Sr2Mg4Pt2SnPb (Amm2) / r²SCAN / mean distance from Pb to its 5 nearest neighbours 2.920 Å